Calculated properties

| crystal | symmetry | case | method | result |
|---|---|---|---|---|
| Al3CO2 | P3 | - | r²SCAN+rVV10 | density 3.35 g/cm3; energy above the lowest-energy combination of other phases 112 meV atom⁻¹; energy of cohesion 5.95 eV atom⁻¹; N(EF) 0.03 per eV per atom |
| Br8GeSb | C2, no. 5 | no spin | r²SCAN+rVV10 | density 4.23 g/cm3; energy of cohesion 2.42 eV atom⁻¹ |
| Mg2Mn2GeSi | P4mm | - | r2SCAN | density 4.19 g/cm3; energy above the lowest-energy combination of other phases 74 meV atom⁻¹; energy of cohesion 3.35 eV atom⁻¹; N(EF) 0.33 per eV per atom |
| NbFeSb | F-43m | - | r2SCAN | density 8.64 g/cm3; energy of cohesion 4.80 eV atom⁻¹ |
| NpPd2Sb | Cm, no. 8 | - | r²SCAN+rVV10 | density 11.31 g/cm3; energy of cohesion 4.87 eV atom⁻¹; N(EF) 0.345 per eV per atom |
| Al2O6Ru | P-31m, no. 162 | - | r2SCAN | density 5.05 g/cm3; energy above the lowest-energy combination of other phases 88 meV atom⁻¹; energy of cohesion 5.55 eV atom⁻¹; N(EF) 0.18 per eV per atom |
| CaS4Zn3 | P6_3/mmc, no. 194 | - | r2SCAN | density 4.25 g/cm3; energy above the lowest-energy combination of other phases 307 meV atom⁻¹; energy of cohesion 3.33 eV atom⁻¹ |
| MoO7RhTa | P1, no. 1 | no spin | r²SCAN+rVV10 | density 7.28 g/cm3; energy of cohesion 6.17 eV atom⁻¹ |
| HfO4W | P-42_1m, no. 113 | - | r2SCAN | density 9.92 g/cm3; energy above the lowest-energy combination of other phases 57 meV atom⁻¹; energy of cohesion 7.18 eV atom⁻¹; N(EF) 0.06 per eV per atom |
| Au2InLaO4 | P-1, no. 2 | - | r2SCAN | density 9.13 g/cm3; energy above the lowest-energy combination of other phases 95 meV atom⁻¹; energy of cohesion 4.81 eV atom⁻¹ |
| As3InPd3 | Cmc2_1, no. 36 | - | r²SCAN+rVV10 | density 8.53 g/cm3; energy above the lowest-energy combination of other phases 71 meV atom⁻¹; N(EF) 0.30 per eV per atom |
| Br2Se2 | Aea2, no. 41 | - | r²SCAN+rVV10 | density 4.12 g/cm3; energy above the lowest-energy combination of other phases 31 meV atom⁻¹; energy of cohesion 2.16 eV atom⁻¹ |